We ran r²SCAN+rVV10 on monoclinic ordered Sn0.25Ge0.75S in Pm, monoclinic ((001) biaxial strain, ε = -1.2%) and found that its longest distance from Sn to its first shell of neighbours is 2.655 Å and its strain normal to the (001) plane is 0.697 %.
We ran r2SCAN meta-GGA on orthorhombic ordered Sn0.5Ge0.5 in Pmna, orthorhombic (under uniaxial strain of +2% in the [010] direction) and found that its longest distance from Sn to its first shell of neighbours is 2.846 Å and its mean transverse strain is -0.472 %.
We ran HSE06 hybrid DFT on monoclinic SnPb4SeTe4 in C2/m, monoclinic (under uniaxial strain of +1% in the [001] direction) and found that its longest distance from Sn to its first shell of neighbours is 3.178 Å and its mean transverse strain is -0.318 %.
When orthorhombic SnSi2 in Imma, orthorhombic (under 2 GPa pressure) is calculated with r2SCAN meta-GGA, the longest distance from Sn to its first shell of neighbours is 2.737 Å and the change in volume is -2.551 %.
We ran r2SCAN meta-GGA on orthorhombic ordered Sn0.5Ge0.25Si0.25 in Pmm2, orthorhombic ((001) biaxial strain, ε = +0.75%) and found that its longest distance from Sn to its first shell of neighbours is 2.779 Å and its strain normal to the (001) plane is -0.614 %.
We ran r²SCAN+D3(BJ) on IrSnSe4 in C2/m (-1.6% biaxial strain in the (100) plane) and found that its longest distance from Sn to its first shell of neighbours is 2.703 Å and its strain normal to the (100) plane is 1.271 %.
When triclinic SnGe7Si4 in P1, triclinic is calculated with r2SCAN meta-GGA, the longest distance from Sn to its first shell of neighbours is 2.608 Å.